formula, symmetry, functional, remark, magnetic moment [μB/atom]
Ba2ZrMoO6, "P4/mmm, #123", DFT-HSE06, -, 0.00
MgFe3Al2, "P-3m1, #164", DFT-r2SCAN, -, 1.20
MgNpTiO6, P-1, DFT-r2SCAN, -, 0.00
YZr2Te3, "Cm, #8", r2SCAN+rVV10, the magnetic order is undecided, 0.12